Simulation summary

| crystal | case | method | remark | thermodynamic charge-state transition energy (+2/0) from the valence band top of SnO [eV] |
|---|---|---|---|---|
| an O vacancy near the interface of amorphous Al2O3 on SnO(001) | 4.9 Å into the amorphous Al2O3 from interface 2, at a site bonded to 3 Al | TASK | one site in one model; one charge is only metastable; a lower structure may be missing; the same calculation in HSE06 missed its lab check | -0.15 |